AgPb3Se3Br [Pm-3m, No. 221] by r²SCAN+rVV10 → density 7.79 g/cm³, energy above competing phases 178 meV/atom, cohesive energy 3.22 eV/atom, states at Fermi level 0.16 per eV per atom
BaAg [Pm-3m] by DFT (r2SCAN) → density 6.00 g/cm³, cohesive energy 2.68 eV/atom, states at Fermi level 0.942 per eV per atom; vs lab value: BaAg (FeB type, Pnma): density 5.68 g/cm³ (X-ray diffraction)
NaGa4SnSb3 [P-43m, No. 215] by r²SCAN+rVV10 → density 5.34 g/cm³, energy above competing phases 54 meV/atom, cohesive energy 2.97 eV/atom, states at Fermi level 0.00 per eV per atom
SrNi4ZnP3 [Cmcm, No. 63] by DFT (r2SCAN) → density 6.29 g/cm³, energy above competing phases 95 meV/atom, cohesive energy 4.20 eV/atom, states at Fermi level 0.57 per eV per atom
Ni2SiTe4 [P2_1/m, No. 11] by r²SCAN+rVV10 → density 6.35 g/cm³, energy above competing phases 70 meV/atom, cohesive energy 3.70 eV/atom, states at Fermi level 0.27 per eV per atom
FeScTaO5 [P21/c] by r²SCAN+U → density 6.64 g/cm³, energy above competing phases 42 meV/atom
Cu2ZnO2 [P-3m1, No. 164] by DFT (r2SCAN) → density 7.33 g/cm³, energy above competing phases 261 meV/atom, cohesive energy 3.69 eV/atom, states at Fermi level 0.59 per eV per atom
NaGaH4 [I41/a] by DFT (r2SCAN) → density 2.29 g/cm³, energy above competing phases 9 meV/atom, cohesive energy 2.37 eV/atom
Y4CoSi2 [Pm, No. 6] by DFT (r2SCAN) → density 4.82 g/cm³, energy above competing phases 45 meV/atom, cohesive energy 4.95 eV/atom, states at Fermi level 0.50 per eV per atom
Sr4CaTi4VN10 [P21/m] by DFT (r2SCAN) → density 4.54 g/cm³, energy above competing phases 38 meV/atom, cohesive energy 5.57 eV/atom, states at Fermi level 0.09 per eV per atom
Ti2Mo3Al5 [Cmmm, No. 65] by DFT (r2SCAN) → density 5.57 g/cm³, energy above competing phases 160 meV/atom, cohesive energy 4.65 eV/atom, states at Fermi level 0.64 per eV per atom
Ba3ScInN4 [Pnna, No. 52] by DFT (r2SCAN) → density 5.70 g/cm³, energy above competing phases 132 meV/atom, cohesive energy 4.39 eV/atom
orthorhombic-I HfO2 [Pbca, No. 61] by DFT (r2SCAN) → density 10.55 g/cm³, energy above competing phases 15 meV/atom, cohesive energy 7.80 eV/atom; vs lab value: HfO2 (phase not stated): density 10.1 g/cm³, cohesive energy 7.815 eV per atom (heats of formation)
CuCoO(AsO4) [P-1, No. 2] by r²SCAN+U+rVV10 → density 5.50 g/cm³, energy above competing phases 36 meV/atom, states at Fermi level 0.08 per eV per atom
In2GeS5 [C2/m, No. 12] by r²SCAN+rVV10 → density 4.24 g/cm³, energy above competing phases 13 meV/atom, cohesive energy 3.71 eV/atom
B20 TcSi by DFT (r2SCAN) → density 7.84 g/cm³, cohesive energy 5.99 eV/atom, states at Fermi level 0.682 per eV per atom; vs lab value: density 7.848 g/cm³ (X-ray)
Li2Mn(O2)3 [R-3] by r²SCAN+U → density 3.14 g/cm³, energy above competing phases 278 meV/atom
Mn2Sc2S5 [C2/m, No. 12] by r²SCAN+rVV10 → density 3.41 g/cm³, energy above competing phases 30 meV/atom, cohesive energy 5.12 eV/atom
Ge3Se4 [P2_12_12_1, No. 19] by r²SCAN+rVV10 → density 4.89 g/cm³, cohesive energy 3.47 eV/atom
AlGeBO5 [Pnnm] by DFT (r2SCAN) → density 4.08 g/cm³, cohesive energy 5.95 eV/atom
MnIrAs [F-43m, No. 216] by DFT (r2SCAN) → density 10.72 g/cm³, cohesive energy 4.75 eV/atom, states at Fermi level 0.419 per eV per atom
LuFe6Co4Si2 [Immm, No. 71] by DFT (r2SCAN) → density 8.19 g/cm³, energy above competing phases 112 meV/atom, cohesive energy 4.92 eV/atom, states at Fermi level 0.66 per eV per atom
Zr3O2 [Imm2, No. 44] by DFT (r2SCAN) → density 6.76 g/cm³, energy above competing phases 31 meV/atom, cohesive energy 6.87 eV/atom, states at Fermi level 0.07 per eV per atom
Y2MnNi2Ge5 [Ibam, No. 72] by DFT (r2SCAN) → density 7.06 g/cm³, energy above competing phases 42 meV/atom, cohesive energy 4.61 eV/atom, states at Fermi level 0.36 per eV per atom
TiMnSi2 [Pbam, No. 55] by DFT (r2SCAN) → density 5.01 g/cm³, energy above competing phases -16 meV/atom, cohesive energy 4.89 eV/atom, states at Fermi level 0.31 per eV per atom
Cu5Si2 [P4/mmm, No. 123] by DFT (r2SCAN) → density 7.16 g/cm³, energy above competing phases 125 meV/atom, cohesive energy 4.06 eV/atom, states at Fermi level 0.28 per eV per atom
ZrGa2 [Imma, No. 74], spin-unpolarized by DFT (r2SCAN) → density 7.33 g/cm³, cohesive energy 4.43 eV/atom, states at Fermi level 0.149 per eV per atom
Zn3Sc2N4 [P6_3/mmc, No. 194] by DFT (r2SCAN) → density 5.55 g/cm³, energy above competing phases 0 meV/atom, cohesive energy 4.50 eV/atom
Ho2OsAl3 [P6_3/mmc, No. 194] by DFT (r2SCAN) → density 8.87 g/cm³, energy above competing phases -53 meV/atom, states at Fermi level 0.50 per eV per atom
AlGe4 [P-1, No. 2] by DFT (r2SCAN) → density 4.69 g/cm³, energy above competing phases 78 meV/atom, cohesive energy 3.74 eV/atom, states at Fermi level 0.18 per eV per atom
Mo3Te5 [P-1, No. 2] by r²SCAN+rVV10 → density 7.03 g/cm³, energy above competing phases 58 meV/atom, cohesive energy 4.06 eV/atom, states at Fermi level 0.41 per eV per atom
CoNi [Pmma, No. 51] by DFT (r2SCAN) → density 9.19 g/cm³, energy above competing phases -9 meV/atom, cohesive energy 4.71 eV/atom, states at Fermi level 0.55 per eV per atom